compound, symmetry, method, remark, result
NiCoPt₂Ca₂P₄, "C222, No. 21", r²SCAN, -, average volume per atom 15.5 Å³ per atom
B₄P₃Sb, "P3m1, No. 156", SCAN, doubtful: it includes the strain energy of another functional's geometry, ΔEf -0.13 eV/atom